DFT results

| compound | space group | case | method | directionally averaged lattice thermal conductivity κ_L of the isotopically pure crystal at room temperature from the HSE06 phonon BTE [W/(m K)] | four-phonon scattering fraction for heat-carrying phonons at room temperature (BTE, HSE06) [%] | phonon mean-free-path at a normalised accumulated thermal conductivity of 0.5 at room temperature (Peierls–Boltzmann equation, HSE06) [nm] |
|---|---|---|---|---|---|---|
| Cu2 O11 Ta4 | #15 | temperature: 300 | HSE06 hybrid DFT | 2.60 | 13.3 | 7.7 |